DFT results

slab model of the orthorhombic Pca21 ZrO2 (101) surface (free-standing, 8 cation layers), 1×2 slab, polar c axis, 1 added F⁻ at the positive face and as many F on O sites at the negative face per 74 Å² cell | r2SCAN+rVV10 (remark: not checked against measurements; the k-mesh can miss a band edge) | electron affinity of the P+ face measured from the bulk EC: 3.01 eV | electron affinity of the P− face measured from the bulk EC: 3.12 eV
a free-standing (010) film of 8 cation layers cut from antipolar orthorhombic (Pbca) Hf0.5Zr0.5O2, indexed on a 10.0 × 5.2 × 5.1 Å cell, Hf and Zr in alternate planes, bare | r2SCAN+rVV10 (remark: not checked against measurements; the k-mesh can miss a band edge) | χ (from bulk CBM, face with higher E_vac): 4.67 eV | EA (bulk band edge, lower-vacuum-level surface): 3.70 eV